Calculated properties

We ran DFT-LDA on an Au(Co) center in rhombohedral Ti2IrCo (No. 166) (1/8 substitution) and found that its electronic density of states near the Fermi level (within about 0.4 eV) is 1.086 states/eV per atom, its near-E_F spin polarization is 0.45 %, its total spin magnetic moment of the cell is 0.571 Bohr magnetons and its max. atomic spin moment m_s is 0.970 Bohr magnetons.
When Y2Fe3RuAs2P2 (C2) is calculated with HISS+SOC, the computed band gap is 0.00 eV.